According to SCAN, the ordered AlAs<sub>0.5</sub>Sb<sub>0.5</sub> (11-20) surface (space group R3m, rhombohedral) (film thickness 8.5 Å) has an electron affinity of 4.17 eV.
At the HSE06 hybrid DFT level, a sheet of Al4Te2SeS (remark: doubtful) shows an electron affinity of 3.45 eV.